DFT results

The (11-20) surface of CdHgSTe in P3m1 (4.4 Å film) was studied in PBEsol, where its ionization energy equals 5.59 eV.

A sheet of GeC in P-6m2 (3 layers) was studied in rev-vdW-DF2, where its ionization energy equals 5.10 eV.

A two-dimensional crystal of Ga2TeSe was studied in PBEsol+D3 (remark: doubtful), where its ionization energy equals 5.20 eV.

the trigonal Al2GaPAs2(11-20) surface in P3m1 (4.0 Å film) was studied in PBEsol, where its ionization energy equals 5.61 eV.

Within vdW-DF-cx, the cubic MgO(001) surface in Fm-3m (12.6 Å film) is found to have an ionization energy of 5.04 eV. Experiment gives MgO (Fm-3m) an ionisation energy of 6.7 eV (MIES).

A two-dimensional crystal of hexagonal GaS in P-6m2 (1 layer) was studied in revPBE, where its ionization energy equals 6.14 eV. In experiments on GaS (P63/mmc), the ionisation energy is 6.5 eV.

Within LDA, the 15R-ZnS(11-20) surface (3.8 Å film) is found to have an ionization energy of 6.26 eV. Measurements on ZnS (phase not stated) find an ionisation energy of 7.5 eV (photothreshold).

the monoclinic AlIn4P2As3(100) surface in C2 (18.7 Å film) was studied in PBE0@PBE, where its ionization energy equals 5.00 eV.

Within r2SCAN, the orthorhombic SnSiO4(010) surface in Cmmm (13.0 Å film) is found to have an ionization energy of 7.56 eV.

the monoclinic SiO2(010) surface in Cc (13.1 Å film) was studied in PBEsol, where its ionization energy equals 6.53 eV. Measurements on SiO2 (amorphous) find an ionisation energy of 9.4 eV.

Within vdW-DF-cx, a two-dimensional crystal of trigonal MoSTe in P-3m1 (2 layers) is found to have an ionization energy of 5.84 eV.

the rhombohedral SiSn(11-20) surface in R-3m (8.5 Å film, hydrogen-capped) was studied in PBE, where its ionization energy equals 4.54 eV.

A (001) slab of MgS (about 10 Å thick) was studied in HSE06@PBE, where its ionization energy equals 6.23 eV.

A two-dimensional crystal of orthorhombic In2Te5 in Cmc21 (2 layers) was studied in PBE0@PBE, where its ionization energy equals 5.69 eV.

Within LDA, the orthorhombic CsI3(010) surface in Pnma (6.8 Å film) is found to have an ionization energy of 5.99 eV.

the ferroelectric NbLiO3(11-20) surface (7.7 Å film) was studied in r2SCAN+rVV10, where its ionization energy equals 7.49 eV.

the tetragonal Li3PS4(100) surface in I-42m (5.6 Å film) was studied in HSE06@PBE, where its ionization energy equals 6.45 eV.

Within HSE06, a two-dimensional crystal of trigonal PtS2 in P-3m1 (1 layer) is found to have an ionization energy of 7.10 eV.

Within PBE+D3(BJ), a two-dimensional crystal of 4H-CdI2 (1 layer) is found to have an ionization energy of 6.28 eV.

Within PBE, the anatase-type ZrO2(110) surface (7.1 Å film) is found to have an ionization energy of 5.96 eV.

Within PBE, the orthorhombic Cd3SeTe2(100) surface in Imm2 (9.0 Å film) is found to have an ionization energy of 5.38 eV.

Within vdW-DF2, a two-dimensional crystal of ε-GaTe in P-6m2 (1 layer) is found to have an ionization energy of 5.47 eV. In the lab, GaTe (C2/m) shows an ionisation energy of 4.95 eV.

Within WC, the wurtzite AlAs(10-10) surface (6.9 Å film) is found to have an ionization energy of 5.42 eV. Experimentally, AlAs (F-43m) has an ionisation energy of 6 eV.

Within PBE, a two-dimensional crystal of monoclinic MoWSSe3 in Cm (1 layer) (remark: doubtful) is found to have an ionization energy of 5.39 eV.

Within PBE, the orthorhombic BaS2(100) surface in Cmmm (8.6 Å film) is found to have an ionization energy of 3.40 eV.

Within PW91, the rhombohedral SnZnAsSb(11-20) surface in R3m (10.6 Å film) is found to have an ionization energy of 4.79 eV.

Within PBEsol, the trigonal Ga2NAs(11-20) surface in P3m1 (5.4 Å film) is found to have an ionization energy of 5.17 eV.

Within r2SCAN+D4, the (10-10) surface of wurtzite CdS in P63mc (7.1 Å film) is found to have an ionization energy of 6.18 eV. As measured, CdS (P63mc) has an ionisation energy of 7.21 eV.

Within r2SCAN, a sheet of 1T-SnSe2 in P-3m1 (3 layers) is found to have an ionization energy of 6.22 eV.

Within HSE06@PBE, the rocksalt BaS(001) surface in Fm-3m (16.1 Å film) is found to have an ionization energy of 4.91 eV. Measurements on BaS (cubic, Fm-3m) find an ionisation energy of 4.9 eV (298 K, photoelectric threshold).

Within RPBE, a (100) slab of Ga2O3 (about 12 Å thick, with Al for the outermost Ga) is found to have an ionization energy of 6.73 eV.

the rhombohedral TiSiC2(11-20) surface in R3m (9.5 Å film) was studied in PBEsol, where its ionization energy equals 4.29 eV.